Computed values

## GaAl7N8 (No. 8), Ca substituting for Ga (CaGa), alloy with an ordered atomic arrangement
HSE06 results
remark: a lower state may be missing; the host's gap may be too narrow; not checked against measurements
transition level above valence band (+1/0): 0.39 eV
transition level below conduction band (+1/0): 4.84 eV
transition level above valence band (0/-1): 1.02 eV
transition level below conduction band (0/-1): 4.21 eV

## Cu (No. 225), adsorbed atomic B on the (111) surface, unreconstructed, with the B step (close-packed, with a triangular microfacet), on the vicinal (332) surface with terraces 11.7 Å wide, one B per 7.6 Å of step, with B in the terrace's middle, bonded to 4 Cu of the terrace
PBEsol results
remark: converged only to about 0.04 eV
change in the work function from the clean surface's: 0.10 eV

## NO adsorbed on bare θ-TaN(0001), ending in Ta, coverage 1.12 per nm², reacted: split into N (on Ta) and O (on Ta), 1 N-O bond opened
vdW-DF2 results
remark: the same calculation in r2SCAN+rVV10 missed its lab check; the surface is metastable, as it has a lower form; other products may be lower
reactive adsorption energy from the gas (negative if exothermic): -8.76 eV

## amorphous oxide with a metal composition of In:Ga:Zn = 1:3:6, O atom (bonded to 1 Ga and 3 Zn; 3.06 Å from the defect) at an O vacancy (charge +2; the missing O was bonded to 1 In and 3 Zn; nearest metals Zn at 2.0 Å, Zn at 2.0 Å, In at 2.4 Å, Zn at 2.5 Å and Zn at 2.9 Å)
r2SCAN results
remark: not checked against measurements; a learned potential made the glass; without the cell's charged background, about 0.2 eV higher per unit of positive charge; with the core hole its sign may differ
initial-state O 1s binding-energy shift (relative to its element's mean in the defect-free film): 0.49 eV
initial-state O 1s binding-energy shift (relative to the same atom without the defect): 0.13 eV

## BN (No. 216), missing B atom complexed with C substituting for B (VB–CB), charge +1, spin 3/2, about Cs symmetry, nucleus: B with 4 N at 1.52 to 1.59 Å, 4.08 Å from the atom with the most spin, mean of 2 alike
PBEsol on HSE06 geometries results
isotropic ¹¹B hyperfine coupling a: -4.62 MHz
axial ¹¹B hyperfine coupling b (A∥ = a + 2b): 0.94 MHz
net spin on the atom (in its Voronoi cell): 0.001 electrons

## aqueous Si(SiH3)3-H + OH⁻ reaction (Si-H cleavage, Si cluster model), 4 added explicit waters, c(etchant) = 1 mol/L, along the associative path
DLPNO-CCSD(T)/CBS//B3LYP-D4 plus ωB97M-V/SMD solvation results
remark: this method missed its lab check; the change with temperature is unreliable
log10 of the Eyring rate per bond in s⁻¹ (80 °C, 1 mol/L of etchant): -1.8

## ferroelectric orthorhombic HfO2, missing O atom complexed with La substituting for Hf (VO–LaHf), lowest-energy structure taken separately for each charge
r2SCAN results
remark: not checked against measurements
relaxation volume (charge 0): 8.8 Å³

## HfZrO4 (No. 7), Sr substituting for Hf complexed with Si substituting for Hf (SrHf–SiHf), polar orthorhombic phase, Hf and Zr in alternate (001) planes, charge -1, spin 1/2, about C1 symmetry, nucleus: O with 1 O at 2.07 Å, 1 Hf at 2.14 Å and 2 Zr at 2.15 to 2.27 Å, with the most spin
PBEsol on HSE06 geometries results
remark: this charge is never the stable one
isotropic ¹⁷O hyperfine coupling a: -54.3 MHz
axial ¹⁷O hyperfine coupling b (A∥ = a + 2b): -78.7 MHz
quadrupole coupling eQVzz/h of ¹⁷O: -7.68 MHz
net spin on the atom (in its Voronoi cell): 0.504 electrons

## monoclinic (P21/c) ZrO2, clamped to the polar phase's (011) plane at +3% biaxial strain, in its own lowest orientation
LDA results
remark: not checked against measurements
energy relative to the polar Pca21 film: -29.6 meV per formula unit

## amorphous oxide with a metal composition of In:Ga:Zn = 2:1:2, O atom (bonded to 1 In, 1 Ga and 2 Zn; 3.11 Å from the defect) at two interstitial H from a split H2 (charge 0; as one H on metal and a hydroxyl; the metals nearest to either H are In at 1.9 Å, Zn at 2.4 Å, Zn at 2.4 Å, Zn at 2.5 Å and Zn at 2.5 Å)
r2SCAN results
remark: not checked against measurements; a learned potential made the glass; with the core hole its sign may differ
initial-state O 1s binding-energy shift (relative to its element's mean in the defect-free film): 0.22 eV
initial-state O 1s binding-energy shift (relative to the same atom without the defect): 0.09 eV

## Ge(100) 2×1 with both atoms of every dimer bearing one H, after 0.8 HF per nm² have adsorbed, 1.28 nm² supercell
r2SCAN+rVV10 results
remark: a rebuilt layer, which a real surface needn't reach; from a provisional projection
mean ICOHP of the intact back bonds to Ge before the modification (surface Ge bonded to 1 F of the added atoms): -5.07 eV
mean ICOHP of the intact back bonds to Ge after the modification (surface Ge bonded to 1 F of the added atoms): -5.14 eV

## amorphous indium-gallium oxide (3:1 In:Ga), In atom (neighbours O at 2.05, 2.11, 2.11, 2.12 and 2.47 Å; nearest metal Ga at 3.35 Å; 2.91 Å from the defect) at interstitial H (charge +1; as a hydroxyl; nearest metals Ga at 2.4 Å, In at 2.6 Å, In at 2.7 Å, In at 2.9 Å and In at 3.1 Å)
LAK on r2SCAN geometries results
remark: such values missed their lab check, which had only other elements; a learned potential made the glass
quadrupole coupling C_Q of ¹¹⁵In: 227 MHz
field-gradient asymmetry η: 0.68

## diamond cubic Si (Fd-3m), As on Si's site next to interstitial Cl, net spin 1 μB at charge +1 and 0 μB at charge 0, in a metastable form at charge 0
r2SCAN results
remark: one charge is never the lowest (negative U)
mass-weighted displacement ΔQ between the charge states (+1/0): 7.73 amu^½ Å
largest displacement of an atom between the charge states (+1/0): 1.12 Å

## amorphous silicon nitride with excess silicon and 13 at.% incorporated H (SiN:H, simulated as Si52N56H16), reaction Si-N + HCl → Si-Cl + H-N of one molecule with one Si-N bond, cleavage of one typical 1.75 Å bond between the attacked Si (bonded to 1 H, 3 N) and N (bonded to 3 Si, at 108° and 133° to the cleaved bond)
r2SCAN+rVV10 results
remark: not checked against measurements; the glass is a bond-switching model
energy of the molecule beside the bond before it reacts (relative to the free gas and the empty glass): 1.16 eV

## amorphous oxide with a metal composition of In:Ga:Zn = 3:1:1, Ga atom (bonded to 5 O; 2.97 Å from the defect) at interstitial H (charge -1; as a hydroxyl; nearest metals Zn at 2.6 Å, In at 2.9 Å, In at 2.9 Å, Ga at 3.0 Å and In at 3.1 Å)
LAK on r2SCAN geometries results
remark: such values missed their lab check; a learned potential made the glass; it may ionize in a larger cell; metals trap two of the electrons, and in HSE06 such forms are almost never as stable as charge +1
quadrupole coupling C_Q of ⁷¹Ga: 15.1 MHz

## the reaction SiH3N(CH3)2* → SiH2N(CH3)2* + H* on Si-terminated PtSi(011) (axes b < a < c) precovered with 3.8 N(CH3)2 per nm², 1.58 nm² cell
RPBE//rev-vdW-DF2 results
remark: any barrier to entering the layer is left out
energy of the transition state relative to the gas-phase reactant: 2.07 eV

## NiCl2(10-14), reaction Ni* + Cl* + Hacnac(g) → Ni(acnac)* + HCl(g) (acnac = 4-iminopent-2-en-2-olate) at a top Ni atom (originally bonded to 5 Cl), 1.44 nm² cell
HSE06-D3(BJ)//r2SCAN+rVV10 results
remark: not checked against measurements
reaction energy of the ligand's uptake: 0.23 eV

## the reaction Al(C2H5)3* + CuI* → Al(C2H5)3I* + Cu* on Al/Cu-terminated η2-CuAl(001) (axes b < c < a)
RPBE//rev-vdW-DF2 results
remark: only an estimate, as no saddle converged
activation barrier from the separately adsorbed reactants: 0.74 eV

## V_O with 2 added H near the a-Al2O3/a-SiO2 interface, in the amorphous SiO2, 0.5 Å away from interface 1
HSE06 results
remark: one site in one model
net spin moment (charge state 0): 0.00 μB

## silicon vacancy (V_Si) in the vicinity of the Si(001)-Al2O3 interface, 8.6 Å into the Si from interface 2, the lower (001) face of Si against Al2O3, at a site bonded to 4 Si
HSE06 results
remark: one site in one model; one charge is only metastable; a nearby site is lower; a lower state of another sort isn't counted; this method missed its lab check
vertical level above valence band of Si (charge +2 to +1): -0.08 eV
relaxation energy after the vertical transition (charge +2 to +1): 0.16 eV
vertical level above valence band of Si (charge +1 to +2): -0.42 eV
relaxation energy after the vertical transition (charge +1 to +2): 0.18 eV
mass-weighted displacement ΔQ between the charge states (+2/+1): 3.6 amu^½ Å

## Y2Si2O7 (amorphous), one H2 molecule, most stable site in a single supercell, center 2.57 Å from the nearest unperturbed host atom, shortest guest–host distance d(H–O) = 2.24 Å
r2SCAN on r2SCAN+rVV10 geometries results
remark: not checked against measurements; a learned potential made the glass
solution energy (from the free gas, negative if bound): 0.03 eV

## Sn on In's site near the interface of amorphous Al2O3 on amorphous In3GaZn2O8, 2.4 Å into the amorphous In3GaZn2O8 from interface 1, at a site bonded to 5 O
HSE06 results
remark: one site in one model
net spin moment (charge state +1): 0.00 μB
length of the Sn atom's shortest bond, to O (charge state +1): 1.951 Å
intrinsic atomic orbital (IAO) charge of the Sn atom (charge state +1): 1.71 e

## CH on the Al/Co-terminated (110) surface of CoAl at an initial CO coverage of 4.4 nm⁻², supercell area of 0.91 nm²
r2SCAN+rVV10//rev-vdW-DF2 results
remark: the same calculation in rev-vdW-DF2 missed its lab check on clean surfaces; the slab's lower magnetic state isn't used
formation energy (against CH4(g) and H2(g)): 1.07 eV
change in adsorption energy from the clean surface (positive if weaker): 0.18 eV

## Nb/N co-doped ZrO2 (antipolar o-phase, Pbca, 6.25% Nb on cation sites, 3.12% N on anion sites), no applied stress, one SQS realization with cell contents Zr30Nb2O62N2
HSE06 on r2SCAN+rVV10 geometries results
remark: not checked against measurements
computed band gap (counting any defect levels): 4.2 eV

## reaction H2* → 2 H* on Al/Sc-terminated Al3Sc(111) precovered with 16.4 Al per nm², supercell area of 1.16 nm²
rev-vdW-DF2 results
remark: not checked against measurements; the surface itself rearranges
reaction energy (each species adsorbed separately): -0.66 eV

## wurtzite Zn0.67Mg0.33O with Ca on 16.7% of the cation sites, stress-free, one quasi-random Zn24Mg16Ca8O48 cell
r2SCAN+rVV10 results
mean Bader charge of Zn: 1.26 e
mean Bader charge of Mg: 1.73 e
mean Bader charge of Ca: 1.52 e
mean Bader charge of O: -1.46 e

## initially bare TiN(100), with N replaced by 3 F at 1.4 per nm², recoil ejection of Ti from the surface, Ti kicked along the outward surface normal, bonded by 4 Ti-N and 1 Ti-F bonds, 2.04 Å beneath the topmost atom, 0.71 nm² supercell, T = 0 K
RPBE on r2SCAN geometries results
remark: not checked against measurements; the free atom's calculated spin isn't the real one's
frozen-atom removal energy (to take neutral Ti far away with every atom frozen): 7.91 eV

## N vacancy with added H near the interface of Si3N4 on the polar faces of Al0.25Ga0.75N, d = 1.2 Å into a-Si3N4 from the metal-polar (0001) Al0.25Ga0.75N interface (#1)
HISS results
remark: one site in one model; the passivant doesn't stay bonded at the defect; its depth differs with its charge; not checked against measurements
passivation reaction energy (negative if exothermic) exchanging atoms with H2 molecules (Fermi level at mid-gap of Al0.25Ga0.75N): -0.43 eV

## isolated Al(ads) at step B (triangular microfacet) of Os(0001)
RPBE results
energy at the step's foot relative to the terrace: -0.666 eV

## corundum (Al2O3), H interstitial defect complexed with Zr substituting for Al (H_i–Zr_Al), charge -1, spin 1/2, about C1 symmetry, nucleus: O with 3 Al at 1.82 to 1.92 Å and 1 Zr at 2.07 Å, 2.07 Å from the atom with the most spin
PBEsol on HSE06 geometries results
isotropic ¹⁷O hyperfine coupling a: 2.82 MHz
axial ¹⁷O hyperfine coupling b (A∥ = a + 2b): -4.86 MHz
quadrupole coupling eQVzz/h of ¹⁷O: 2.50 MHz
net spin on the atom (in its Voronoi cell): 0.047 electrons

## reaction Al(CH3)(Cp)* → Al(Cp)* + CH3* on Al-terminated D023-ZrAl3(110)
r2SCAN+rVV10//rev-vdW-DF2 results
remark: the same calculation in rev-vdW-DF2 missed its lab check
activation barrier from the adsorbed reactant: 0.05 eV

## amorphous oxide with a metal composition of In:Ga:Zn = 5:1:3, O atom (bonded to 3 In and 1 Zn; 2.24 Å from the defect) at interstitial H (charge -1; as H on metal; nearest metals In at 1.8 Å, In at 2.0 Å, Zn at 2.5 Å, Zn at 2.7 Å and In at 2.9 Å)
HSE06 on r2SCAN geometries results
remark: such values missed their lab check; a learned potential made the glass; usually not the lowest form at this charge
quadrupole coupling C_Q of ¹⁷O: 1.45 MHz